When orthorhombic Sn$_{4}$Zn$_{4}$Te$_{3}$Se$_{5}$ [Cmm2, orthorhombic] (ordered, space group Cmm2, 42% unlike pairs) is calculated with BEEF-vdW (remark: doubtful: it includes the strain energy of another functional's geometry), the energy of formation is -0.37 eV per atom.